Relaxed structures from a DFT study of Mn on Si's site at the Lomer edge dislocation in Si (Fd-3m)

They can include metastable forms and reference structures, such as a clean host or a free molecule. Learned potentials proposed many of the starting structures, and made any amorphous part.

The defect in the dipole's cell (MnSi559, net moment 3 μB), relaxed in r2SCAN:
560
Lattice="19.118 -19.3038 -1.9265 19.1181 19.3038 1.9234 0 0 15.3992" pbc="T T T"
Si 19.152 -17.242 -0.002
Si 21.185 -15.867 -0.002
Si 17.324 -15.844 -0.002
Si 15.88 -11.681 -0.001
Si 19.615 -11.743 -0.002
Si 23.462 -11.737 -0.003
Si 12.099 -11.577 -0.001
Si 21.542 -10.351 -0.003
Si 25.445 -10.376 -0.003
Si 10.187 -10.283 -0.001
Si 14.026 -10.309 -0.001
Si 17.772 -10.32 -0.002
Si 8.273 -6.462 0
Si 12.117 -6.464 -0.001
Si 15.822 -6.314 -0.001
Si 19.533 -6.194 -0.002
Si 23.399 -6.174 -0.003
Si 27.355 -6.046 -0.004
Si 31.279 -6.045 -0.004
Si 10.196 -5.231 -0.001
Si 6.492 -5.012 0
Si 13.901 -5.017 -0.001
Si 17.579 -4.82 -0.001
Si 21.402 -4.807 -0.001
Si 25.294 -4.752 -0.004
Si 33.338 -4.745 -0.004
Si 29.319 -4.585 -0.004
Si 9.009 -1.236 -0.001
Si 11.393 -1.238 0
Si 5.409 -0.759 0.001
Si 14.996 -0.76 0
Si 1.535 -0.704 0.001
Si 18.881 -0.702 0.004
Si 22.773 -0.652 0.012
Si 35.901 -0.665 -0.001
Si 26.718 -0.574 -0.016
Si 31.98 -0.564 -0.004
Si 18.839 -18.591 1.923
Si 17.55 -14.489 1.92
Si 21.378 -14.497 1.922
Si 19.51 -13.112 1.921
Si 23.385 -13.139 1.922
Si 15.797 -12.996 1.92
Si 10.191 -9.002 1.923
Si 14.036 -9.02 1.921
Si 17.777 -8.984 1.923
Si 21.546 -8.96 1.922
Si 25.448 -8.941 1.922
Si 29.315 -8.934 1.922
Si 8.261 -7.735 1.925
Si 12.124 -7.74 1.923
Si 15.883 -7.631 1.923
Si 19.625 -7.563 1.923
Si 23.467 -7.577 1.922
Si 27.377 -7.492 1.922
Si 10.198 -3.986 1.924
Si 6.587 -3.712 1.925
Si 13.812 -3.716 1.924
Si 17.398 -3.461 1.923
Si 21.231 -3.434 1.923
Si 25.18 -3.356 1.922
Si 33.467 -3.351 1.923
Si 29.324 -3.128 1.922
Si 8.511 -2.469 1.924
Si 11.889 -2.473 1.924
Si 4.986 -2.092 1.925
Si 15.413 -2.096 1.923
Si 19.213 -2.057 1.923
Si 23.082 -2.026 1.923
Si 35.567 -2.021 1.922
Si 27.081 -1.92 1.922
Si 31.574 -1.907 1.922
Si 7.936 1.899 1.924
Si 12.472 1.898 1.924
Si 3.918 2.026 1.924
Si 16.505 2.027 1.924
Si 20.43 2.073 1.924
Si 24.344 2.148 1.923
Mn 27.085 2.105 1.918
Si 34.426 2.109 1.921
Si 30.817 2.523 1.922
Si 10.202 3.111 1.924
Si 6.034 3.343 1.924
Si 14.376 3.342 1.924
Si 18.362 3.44 1.924
Si 22.268 3.488 1.924
Si 28.836 3.742 1.923
Si 32.797 3.722 1.922
Si 25.821 4.019 1.926
Si 8.256 7.479 1.924
Si 12.135 7.479 1.924
Si 16.044 7.568 1.924
Si 19.886 7.569 1.924
Si 23.604 7.654 1.923
Si 27.37 7.763 1.923
Si 10.196 8.92 1.924
Si 14.062 8.93 1.924
Si 17.959 8.959 1.924
Si 21.716 9.008 1.923
Si 25.453 9.031 1.923
Si 23.681 13.006 1.923
Si 16.113 13.135 1.923
Si 19.974 13.118 1.923
Si 18.109 14.503 1.923
Si 21.926 14.497 1.923
Si 19.186 -17.247 3.847
Si 21.205 -15.866 3.847
Si 17.374 -15.844 3.847
Si 15.876 -11.684 3.845
Si 19.613 -11.744 3.846
Si 23.461 -11.737 3.846
Si 12.081 -11.602 3.818
Si 21.541 -10.352 3.846
Si 25.445 -10.376 3.847
Si 14.011 -10.326 3.832
Si 17.769 -10.322 3.847
Si 12.117 -6.466 3.848
Si 15.823 -6.314 3.847
Si 19.534 -6.194 3.847
Si 23.399 -6.174 3.847
Si 27.355 -6.046 3.848
Si 31.279 -6.045 3.849
Si 10.197 -5.231 3.849
Si 6.492 -5.012 3.85
Si 13.901 -5.018 3.848
Si 17.579 -4.82 3.847
Si 21.402 -4.808 3.847
Si 25.294 -4.752 3.848
Si 33.338 -4.745 3.849
Si 29.319 -4.585 3.849
Si 9.01 -1.235 3.848
Si 11.393 -1.237 3.848
Si 5.409 -0.758 3.849
Si 14.997 -0.759 3.846
Si 1.534 -0.703 3.848
Si 18.88 -0.704 3.844
Si 22.772 -0.653 3.834
Si 35.9 -0.665 3.844
Si 31.979 -0.563 3.848
Si 7.546 0.549 3.849
Si 12.858 0.547 3.848
Si 3.598 0.672 3.849
Si 16.811 0.67 3.847
Si 20.702 0.712 3.846
Si 34.087 0.76 3.847
Si 30.537 1.226 3.847
Si 10.197 4.571 3.849
Si 6.163 4.74 3.848
Si 14.231 4.738 3.848
Si 18.13 4.807 3.847
Si 32.983 5.021 3.839
Si 29.216 5.141 3.764
Si 8.23 6.031 3.848
Si 12.163 6.03 3.848
Si 16.122 6.165 3.848
Si 19.989 6.197 3.844
Si 31.148 6.404 3.811
Si 17.958 10.349 3.849
Si 14.061 10.365 3.849
Si 16.039 11.733 3.849
Si 23.611 11.696 3.85
Si 12.134 11.813 3.849
Si 19.875 11.754 3.849
Si 18.29 15.871 3.849
Si 22.117 15.851 3.849
Si 20.306 17.255 3.848
Si 10.198 -10.271 3.856
Si 8.274 -6.462 3.851
Si 26.717 -0.571 3.857
Si 24.608 0.766 3.851
Si 28.197 1.19 3.853
Si 21.953 4.825 3.852
Si 25.573 5.133 3.917
Si 23.642 6.38 3.876
Si 27.398 6.517 3.87
Si 21.72 10.338 3.851
Si 25.454 10.31 3.851
Si 27.623 2.461 5.741
Si 18.84 -18.589 5.773
Si 17.567 -14.487 5.772
Si 21.386 -14.496 5.772
Si 19.52 -13.11 5.772
Si 23.389 -13.138 5.772
Si 15.814 -12.993 5.773
Si 10.199 -8.996 5.78
Si 14.031 -9.031 5.761
Si 17.776 -8.986 5.772
Si 21.545 -8.961 5.771
Si 25.447 -8.941 5.772
Si 29.315 -8.935 5.773
Si 8.264 -7.735 5.777
Si 12.13 -7.736 5.776
Si 15.878 -7.637 5.767
Si 19.624 -7.564 5.772
Si 23.467 -7.577 5.772
Si 27.377 -7.493 5.773
Si 10.199 -3.984 5.773
Si 6.586 -3.709 5.773
Si 13.813 -3.714 5.771
Si 17.397 -3.461 5.771
Si 21.232 -3.428 5.767
Si 25.169 -3.358 5.776
Si 33.463 -3.347 5.775
Si 29.322 -3.127 5.776
Si 8.511 -2.469 5.773
Si 11.889 -2.471 5.773
Si 4.986 -2.09 5.774
Si 15.413 -2.094 5.771
Si 19.21 -2.053 5.77
Si 23.08 -2.014 5.767
Si 35.562 -2.015 5.771
Si 27.072 -1.927 5.786
Si 31.567 -1.902 5.775
Si 7.938 1.899 5.774
Si 12.459 1.896 5.773
Si 3.931 2.025 5.774
Si 16.466 2.022 5.772
Si 20.327 2.053 5.771
Si 24.124 2.099 5.77
Si 34.506 2.099 5.77
Si 30.986 2.484 5.767
Si 10.197 3.109 5.773
Si 6.04 3.343 5.773
Si 14.356 3.341 5.773
Si 18.307 3.436 5.772
Si 22.135 3.461 5.772
Si 25.712 3.728 5.767
Si 32.91 3.724 5.768
Si 29.29 3.995 5.752
Si 8.256 7.478 5.773
Si 12.135 7.478 5.773
Si 16.044 7.567 5.773
Si 19.888 7.565 5.773
Si 23.596 7.668 5.801
Si 27.385 7.782 5.792
Si 10.196 8.919 5.773
Si 14.062 8.929 5.773
Si 17.96 8.956 5.773
Si 21.708 9.016 5.786
Si 25.454 9.032 5.779
Si 23.681 13.007 5.775
Si 16.113 13.135 5.775
Si 19.974 13.118 5.776
Si 18.109 14.503 5.775
Si 21.926 14.497 5.775
Si 19.189 -17.247 7.698
Si 21.207 -15.866 7.698
Si 17.378 -15.842 7.698
Si 15.885 -11.681 7.699
Si 19.619 -11.743 7.697
Si 23.463 -11.737 7.697
Si 12.115 -11.564 7.699
Si 21.544 -10.351 7.697
Si 25.446 -10.376 7.697
Si 10.194 -10.284 7.699
Si 14.037 -10.299 7.699
Si 17.775 -10.319 7.699
Si 8.276 -6.458 7.699
Si 12.123 -6.46 7.698
Si 15.817 -6.324 7.697
Si 19.533 -6.194 7.695
Si 23.395 -6.176 7.699
Si 27.353 -6.046 7.698
Si 31.278 -6.045 7.699
Si 10.199 -5.229 7.699
Si 6.493 -5.01 7.699
Si 13.905 -5.013 7.698
Si 17.575 -4.825 7.696
Si 21.401 -4.804 7.694
Si 25.289 -4.753 7.7
Si 33.336 -4.744 7.699
Si 29.316 -4.585 7.7
Si 9.007 -1.237 7.698
Si 11.39 -1.239 7.699
Si 5.409 -0.758 7.699
Si 14.986 -0.763 7.697
Si 1.534 -0.703 7.699
Si 18.859 -0.711 7.697
Si 22.734 -0.667 7.696
Si 35.895 -0.663 7.697
Si 26.672 -0.555 7.695
Si 31.952 -0.543 7.695
Si 7.545 0.549 7.699
Si 12.851 0.547 7.698
Si 3.599 0.672 7.699
Si 16.795 0.669 7.698
Si 20.669 0.709 7.697
Si 24.543 0.764 7.698
Si 34.086 0.768 7.697
Si 28.113 1.244 7.69
Si 30.492 1.247 7.693
Si 10.197 4.57 7.698
Si 6.166 4.74 7.698
Si 14.226 4.738 7.698
Si 18.122 4.807 7.697
Si 21.937 4.818 7.698
Si 25.612 5.03 7.695
Si 33.005 5.023 7.695
Si 29.3 5.227 7.691
Si 8.231 6.031 7.698
Si 12.161 6.03 7.698
Si 16.118 6.165 7.698
Si 19.984 6.197 7.698
Si 23.683 6.318 7.698
Si 27.393 6.481 7.698
Si 31.217 6.466 7.693
Si 17.959 10.348 7.699
Si 21.717 10.343 7.709
Si 25.457 10.311 7.704
Si 14.061 10.364 7.699
Si 16.039 11.731 7.7
Si 23.612 11.696 7.701
Si 12.134 11.812 7.7
Si 19.872 11.757 7.704
Si 18.286 15.876 7.698
Si 22.115 15.855 7.698
Si 20.304 17.259 7.697
Si 18.84 -18.589 9.623
Si 17.567 -14.487 9.624
Si 21.386 -14.496 9.623
Si 19.52 -13.109 9.623
Si 23.389 -13.139 9.622
Si 15.814 -12.993 9.624
Si 10.199 -8.995 9.618
Si 14.032 -9.029 9.636
Si 17.777 -8.983 9.625
Si 21.544 -8.962 9.623
Si 25.446 -8.942 9.622
Si 29.314 -8.936 9.622
Si 8.265 -7.734 9.622
Si 12.13 -7.735 9.621
Si 15.879 -7.635 9.63
Si 19.625 -7.56 9.623
Si 23.464 -7.58 9.622
Si 27.376 -7.494 9.622
Si 10.197 -3.985 9.624
Si 6.585 -3.71 9.624
Si 13.81 -3.716 9.625
Si 17.392 -3.464 9.621
Si 21.222 -3.436 9.622
Si 25.167 -3.35 9.621
Si 33.459 -3.342 9.622
Si 29.316 -3.12 9.622
Si 8.509 -2.469 9.623
Si 11.887 -2.472 9.624
Si 4.985 -2.09 9.624
Si 15.409 -2.095 9.623
Si 19.203 -2.057 9.622
Si 23.065 -2.022 9.622
Si 35.562 -2.016 9.622
Si 27.064 -1.904 9.621
Si 31.563 -1.894 9.622
Si 7.938 1.898 9.624
Si 12.456 1.896 9.624
Si 3.932 2.025 9.624
Si 16.46 2.022 9.623
Si 20.317 2.053 9.623
Si 24.113 2.1 9.623
Si 34.509 2.101 9.621
Si 27.613 2.473 9.622
Si 30.99 2.475 9.622
Si 10.196 3.109 9.624
Si 6.04 3.344 9.624
Si 14.352 3.341 9.624
Si 18.301 3.437 9.623
Si 22.125 3.46 9.623
Si 25.702 3.732 9.623
Si 32.911 3.723 9.622
Si 29.3 3.988 9.622
Si 8.257 7.478 9.624
Si 12.135 7.477 9.624
Si 16.044 7.567 9.624
Si 19.886 7.565 9.623
Si 23.616 7.63 9.623
Si 27.381 7.754 9.623
Si 10.196 8.919 9.624
Si 14.062 8.928 9.624
Si 17.96 8.956 9.624
Si 21.725 8.993 9.623
Si 25.458 9.019 9.623
Si 23.68 13.011 9.622
Si 16.112 13.135 9.625
Si 19.969 13.127 9.624
Si 18.104 14.509 9.624
Si 21.925 14.501 9.623
Si 19.187 -17.247 11.549
Si 21.205 -15.866 11.548
Si 17.374 -15.844 11.549
Si 19.613 -11.744 11.549
Si 23.461 -11.737 11.548
Si 21.54 -10.352 11.548
Si 25.445 -10.376 11.547
Si 10.198 -10.271 11.542
Si 17.769 -10.321 11.549
Si 8.274 -6.461 11.548
Si 12.117 -6.465 11.549
Si 19.534 -6.191 11.55
Si 23.396 -6.176 11.545
Si 27.353 -6.046 11.545
Si 31.278 -6.045 11.545
Si 10.197 -5.23 11.549
Si 6.492 -5.012 11.548
Si 13.901 -5.017 11.55
Si 17.579 -4.817 11.55
Si 25.289 -4.753 11.542
Si 33.337 -4.744 11.545
Si 29.317 -4.585 11.544
Si 9.007 -1.237 11.549
Si 11.39 -1.239 11.549
Si 5.409 -0.758 11.55
Si 14.986 -0.762 11.549
Si 1.534 -0.703 11.55
Si 18.858 -0.712 11.548
Si 22.734 -0.667 11.549
Si 35.895 -0.663 11.547
Si 26.672 -0.556 11.548
Si 31.952 -0.543 11.548
Si 7.545 0.549 11.549
Si 12.85 0.547 11.549
Si 3.599 0.672 11.55
Si 16.796 0.669 11.548
Si 20.669 0.709 11.548
Si 24.543 0.764 11.547
Si 34.085 0.768 11.546
Si 10.197 4.57 11.549
Si 6.166 4.74 11.549
Si 14.227 4.738 11.549
Si 18.122 4.807 11.549
Si 21.937 4.818 11.549
Si 33.005 5.022 11.549
Si 8.231 6.031 11.549
Si 12.161 6.03 11.549
Si 16.119 6.165 11.549
Si 19.985 6.197 11.549
Si 23.683 6.318 11.548
Si 27.393 6.481 11.547
Si 17.959 10.348 11.549
Si 21.717 10.343 11.537
Si 25.457 10.312 11.542
Si 14.062 10.363 11.549
Si 16.039 11.731 11.549
Si 23.612 11.697 11.544
Si 12.134 11.81 11.549
Si 19.872 11.757 11.543
Si 18.286 15.876 11.549
Si 22.115 15.854 11.548
Si 20.303 17.258 11.548
Si 15.876 -11.683 11.552
Si 12.081 -11.601 11.579
Si 14.011 -10.325 11.564
Si 15.824 -6.312 11.551
Si 21.402 -4.803 11.551
Si 28.113 1.243 11.553
Si 30.492 1.247 11.552
Si 25.612 5.03 11.551
Si 29.3 5.226 11.554
Si 31.216 6.465 11.551
Si 23.597 7.667 13.445
Si 18.84 -18.592 13.473
Si 17.55 -14.489 13.475
Si 21.378 -14.497 13.473
Si 19.509 -13.112 13.474
Si 23.385 -13.14 13.473
Si 15.797 -12.995 13.476
Si 10.191 -9.001 13.474
Si 14.036 -9.02 13.476
Si 17.777 -8.984 13.473
Si 21.546 -8.96 13.472
Si 25.447 -8.941 13.472
Si 29.314 -8.935 13.471
Si 8.261 -7.735 13.473
Si 12.124 -7.74 13.474
Si 15.882 -7.63 13.474
Si 19.624 -7.563 13.473
Si 23.467 -7.576 13.471
Si 27.377 -7.493 13.471
Si 10.197 -3.985 13.474
Si 6.585 -3.711 13.474
Si 13.812 -3.715 13.475
Si 17.398 -3.458 13.476
Si 21.232 -3.427 13.478
Si 25.169 -3.359 13.466
Si 33.463 -3.347 13.469
Si 29.322 -3.127 13.467
Si 8.51 -2.469 13.474
Si 11.888 -2.472 13.474
Si 4.986 -2.091 13.475
Si 15.412 -2.094 13.474
Si 19.211 -2.051 13.477
Si 23.081 -2.013 13.478
Si 35.563 -2.017 13.472
Si 27.072 -1.929 13.456
Si 31.567 -1.903 13.468
Si 7.938 1.898 13.474
Si 12.459 1.896 13.475
Si 3.931 2.025 13.475
Si 16.466 2.022 13.475
Si 20.327 2.053 13.475
Si 24.125 2.098 13.475
Si 34.506 2.099 13.473
Si 27.623 2.46 13.503
Si 30.987 2.484 13.478
Si 10.198 3.109 13.474
Si 6.04 3.343 13.474
Si 14.356 3.341 13.475
Si 18.308 3.436 13.475
Si 22.135 3.46 13.474
Si 25.713 3.727 13.479
Si 32.91 3.724 13.476
Si 29.29 3.994 13.493
Si 8.256 7.478 13.474
Si 12.135 7.477 13.474
Si 16.045 7.567 13.474
Si 19.888 7.565 13.474
Si 27.385 7.782 13.454
Si 10.196 8.918 13.474
Si 14.062 8.928 13.474
Si 17.961 8.955 13.474
Si 21.709 9.015 13.46
Si 25.454 9.032 13.466
Si 23.68 13.007 13.471
Si 16.112 13.136 13.472
Si 19.973 13.119 13.471
Si 18.108 14.504 13.473
Si 21.926 14.498 13.472
Si 25.574 5.131 15.331
Si 7.545 0.549 15.399
Si 12.857 0.547 15.399
Si 3.598 0.671 15.399
Si 16.811 0.669 15.399
Si 20.703 0.713 15.4
Si 24.61 0.766 15.394
Si 34.089 0.759 15.396
Si 28.2 1.185 15.389
Si 30.538 1.225 15.397
Si 10.197 4.57 15.399
Si 6.163 4.74 15.399
Si 14.231 4.738 15.399
Si 18.13 4.807 15.4
Si 21.953 4.825 15.395
Si 32.982 5.022 15.405
Si 8.23 6.031 15.399
Si 12.163 6.03 15.399
Si 16.122 6.165 15.4
Si 19.989 6.197 15.403
Si 23.643 6.378 15.37
Si 31.148 6.404 15.433
Si 27.397 6.517 15.375
Si 17.959 10.349 15.397
Si 21.72 10.338 15.394
Si 25.454 10.31 15.395
Si 14.062 10.364 15.398
Si 16.039 11.733 15.397
Si 23.611 11.696 15.396
Si 12.134 11.812 15.397
Si 19.875 11.753 15.397
Si 18.288 15.874 15.398
Si 22.115 15.853 15.398
Si 20.304 17.257 15.398
Si 29.216 5.141 15.48
